Computed values

Calculations on a sheet of 2H-lanthanum dibromide (space group P63/mmc, no. 194) (3 layers) with DFT (LDA) yield a work function Φ of 4.31 eV.

Calculations on a (010) film of ordered Sn0.5Ge0.25Si0.25 (about 8 Å thick (on the ordered crystal's own axes)) with DFT (LDA) yield a work function Φ of 4.58 eV.

With PW91, we obtain for a (0001) film of Al3Ni2 (about 10 Å thick, with Pt for the outermost Al) a work function Φ of 4.12 eV.

Calculations on the (001) surface of CoFe (space group Imma) (15.9 Å film) with DFT (LDA) yield a work function Φ of 4.88 eV.

With DFT (PBEsol), we obtain for Si2CGe (11-20) (space group R3m, no. 160) (6.7 Å film) a work function Φ of 4.55 eV.

Calculations on a (1 1 0)-oriented surface of MoAs (molybdenum monoarsenide) (space group I41md, no. 109) (4.7 Å film) with DFT (PBEsol) yield a work function Φ of 4.84 eV.

Calculations on the (010) surface of IrGe (space group Pnma) (5.3 Å film) with DFT (PBEsol) yield a work function Φ of 4.91 eV.

Calculations on a sheet of Bi3Se4 (space group R-3m) (2 layers) with DFT (LDA) yield a work function Φ of 4.76 eV.

With DFT (PBEsol), we obtain for PtZrSi2 (0 1 0) (space group Pmc21, no. 26) (20.8 Å film) a work function Φ of 3.09 eV.

With DFT (LDA), we obtain for a sheet of CrTiTe4 (space group C2/m, no. 12) (2 layers) a work function Φ of 5.21 eV.

Calculations on NbTi2N3 (1 0 0) (space group C2/m, no. 12) (12.9 Å film) with DFT (PBE) yield a work function Φ of 2.89 eV.

Calculations on SnInAg (0 1 0) (space group Cm, no. 8) (4.3 Å film) with DFT (PBEsol) yield a work function Φ of 4.00 eV.

Calculations on ordered Hf0.5Ti0.5N (0 1 0) (space group C2/m, no. 12) (4.6 Å film) with DFT (r2SCAN) yield a work function Φ of 3.25 eV.

Calculations on a (0001) film of Sn3Rb (about 8 Å thick, with Ba for the outermost Rb) with DFT (PBEsol) yield a work function Φ of 3.32 eV.

With rSCAN, we obtain for FeLiP (1 0 0) (space group P4/nmm, no. 129) (5.5 Å film) (remark: doubtful) a work function Φ of 4.42 eV.

Calculations on a (100) film of Cu3Sb (about 9 Å thick, with Li for the outermost Cu) with DFT (LDA) yield a work function Φ of 3.56 eV.

With DFT (PBEsol), we obtain for the (11-20) surface of CoPt (space group R-3m) (6.6 Å film) a work function Φ of 4.69 eV.

Calculations on CoPtO2 delafossite (11-20) (7.0 Å film) with PW91 yield a work function Φ of 4.44 eV.

Calculations on a (110) film of CdSr (about 11 Å thick, with La for the outermost Sr) with optB88-vdW yield a work function Φ of 3.40 eV.

Calculations on Al2NiNb (1 0 0) (space group I-4m2, no. 119) (7.6 Å film) with DFT (r2SCAN) yield a work function Φ of 4.06 eV.

Calculations on a sheet of HfTe2 (hafnium ditelluride) (space group P-3m1, no. 164) (2 layers) with rev-vdW-DF2 yield a work function Φ of 4.93 eV.

With DFT (PBE), we obtain for Rh2FeSb (1 0 0) (space group I4/mmm, no. 139) (8.1 Å film) a work function Φ of 4.46 eV.

Calculations on PbTl (11-20) (space group R-3m, no. 166) (10.3 Å film) with AM05 yield a work function Φ of 3.49 eV.

With PBE+D3(BJ), we obtain for a sheet of NiPS3 (nickel thiophosphate) (space group C2/m, no. 12) (2 layers) (remark: not the ground state) a work function Φ of 5.20 eV.

With PBEsol+D3(BJ), we obtain for a sheet of SnCuO2 (space group P4mm, no. 99) (1 layer) a work function Φ of 4.91 eV.

With DFT (LDA), we obtain for the (100) surface of Mg2ZnO3 (space group P21/m) (15.3 Å film) a work function Φ of 5.61 eV.

Calculations on GaAuMg2Li4 (11-20) (space group R3m, no. 160) (4.6 Å film) with DFT (PBE) yield a work function Φ of 3.30 eV.

Calculations on AlCuNiAg (1 1 0) (space group P4mm, no. 99) (8.2 Å film) with DFT (r2SCAN) yield a work function Φ of 4.53 eV.

Calculations on Ni2LaSi (11-20) (space group R-3m, no. 166) (4.0 Å film) with DFT (PBE) yield a work function Φ of 3.65 eV.

Calculations on AgCa (0 0 1) (space group Cmcm, no. 63) (4.6 Å film) with DFT (r2SCAN) yield a work function Φ of 3.08 eV.

With optB88-vdW, we obtain for a (1 1 0)-oriented surface of ferrite (iron) (10.0 Å film) a work function Φ of 4.70 eV. Measurements on it find a work function of 5.05 eV (bcc, single crystal, (110) face).

Calculations on the (0001) surface of rhombohedral Bi (space group R-3m) (7.7 Å film) with DFT (PBE) yield a work function Φ of 3.93 eV. In the lab, Bi (R-3m) shows a work function of 4.22 eV (relatively uncertain, photoemission).